HISS + transition-state theory with a kT/h prefactor predicts that an interfacial O vacancy in the SiO$_2$/Si(001) model 2 (1.4 Å into the Si from interface 1, total charge +1, reaction: Si-H-Si → Si-Si + H on a nearby anion) (remark: one path at one site in one model; not checked against measurements) has a log10(k$_{forward}$ [s⁻¹]), ZPE included, at 125 °C of -10.3, a log10(k$_{forward}$ [s⁻¹]), ZPE included, at 400 °C of -0.6, a log10 of the ZPE-corrected reverse rate constant in s⁻¹ at 125 °C of -1.2 and a log10 of the ZPE-corrected reverse rate constant in s⁻¹ at 400 °C of 4.8.
RPBE + transition-state theory with a kT/h prefactor predicts that a carbon dangling bond with three silicon back bonds near the interface between SiO$_2$ and the polar surfaces of 4H-SiC (0.8 Å into the 4H-SiC from interface 2, the C face, (000-1), of 4H-SiC against SiO2, total charge 0, reaction: C• + HF → C-F + H) (remark: one path at one site in one model; not checked against measurements) has a log10(k$_{forward}$ [s⁻¹]), ZPE included, at 125 °C of -26.4, a log10(k$_{forward}$ [s⁻¹]), ZPE included, at 400 °C of -10.1, a log10 of the ZPE-corrected reverse rate constant in s⁻¹ at 125 °C of 4.7 and a log10 of the ZPE-corrected reverse rate constant in s⁻¹ at 400 °C of 8.3.
r²SCAN + transition-state theory with a kT/h prefactor predicts that ordinary Si–O bond in the vicinity of the interface of amorphous SiO$_2$ on amorphous InGaZnO$_4$ (0.4 Å into the amorphous InGaZnO4 from interface 1, total charge 0, reaction: Si-O + H2 → Si-H + H-O) (remark: one path at one site in one model; not checked against measurements) has a log10(k$_{forward}$ [s⁻¹]), ZPE included, at 125 °C of -8.9, a log10(k$_{forward}$ [s⁻¹]), ZPE included, at 400 °C of 0.2, a log10 of the ZPE-corrected reverse rate constant in s⁻¹ at 125 °C of -8.5 and a log10 of the ZPE-corrected reverse rate constant in s⁻¹ at 400 °C of 0.5.